Computed values

Formula	Space group	System	Functional	Remark	Result
ScSe (scandium monoselenide)	P6̄m2, no. 187	(112̄0) facet, t_film = 9.0 Å	r2SCAN meta-GGA	-	mean distance to the nearest neighbour 2.667 Å; distance between the film's outermost nuclei 7.659 Å; shortest distance between two atoms 2.621 Å
ordered Sr₁.₅Ca₀.₅IrAuIn₄	Cm, no. 8	-	r2SCAN+SOC	doubtful: it includes the strain energy of another functional's geometry	energy of mixing from Sr2IrAuIn4 and Ca2IrAuIn4 in the Amm2 structure 0.581 meV/atom
AgIn₄AlTe₈	P4̄2m, no. 111	-	DFT (PBEsol)	-	formation energy -0.3 eV per atom
Ag₆Al	C2/m, no. 12	-	LDA (VWN)	-	density of states within about 0.2 eV of the Fermi level 0.284 states/eV per atom